1. MgCaN (R3m, #160): DFT (r2SCAN) volume per atom 19.3 Å³ per atom
2. NiYO3 (C2/m, #12): r2SCAN+U volume per atom 10.6 Å³ per atom